First-principles data

Formula  Symmetry  Case  Method  Result
La12Ga3Al  P4/mmm  -  PET-OMat-S (machine-learned potential)  mean atomic volume 30.3 Å3/atom
Sc4In3N7  I4/mmm, tetragonal  at p = 12 GPa  SOGGA11-X  photon energy at which the absorption coefficient reaches 10 μm⁻¹ 4.524 eV; 589 nm reflectivity 18.46 %; index of refraction at 589 nm 2.507; extinction coefficient k at 589 nm 0.000; index of refraction at 193 nm 3.463; extinction coefficient k at 193 nm 1.101